First-principles data

Calculations on the reaction SiH4(g) → SiH3* + H* (dissociative adsorption) at two neighbouring atoms of a step's edge (bare Si and bare Si) on otherwise H-covered Si(001)-2×1 with unrebonded SB steps (4.73 nm² cell) with r2SCAN+rVV10 (remark: this method missed its lab check on barriers; a spin crossing wasn't calculated) yield a barrier height referenced to the adsorbed state of 0.17 eV, a transition-state energy relative to the separated reactants of -0.04 eV, an energy barrier of the reverse step of 2.24 eV and a ΔE‡_overall, largest rise from any state to a subsequent one of 0.17 eV. Calculations on the reaction OH* + aniline → NHPh* + H2O on amorphous SiO2 with 4.1 OH per nm² (1.45 nm² cell) with optB88-vdW//r2SCAN+rVV10 (remark: r2SCAN+rVV10 missed its lab check on barriers; one patch of a glass that a learned potential made; the slab has a lower form) yield a surface reaction barrier starting from the adsorbed state of 1.93 eV and a transition-state energy relative to the separated reactants of 0.62 eV.